First-principles data

Task: estimate the r2SCAN+rVV10 result for a single adsorbed W atom on W(110) surface-alloyed with Mo to 25% of the top layer (remark: the added element's arrangement is assumed).
Answer: distance to the closest W atom at the energetically most favorable site 2.45 Å, adsorption height at the most stable site, measured from the clean surface's topmost atom 1.81 Å, net atomic charge from Bader analysis at the most stable site -0.22 e and magnitude of the adatom's Hirshfeld magnetic moment (spin only) at the lowest-energy site 0.00 μB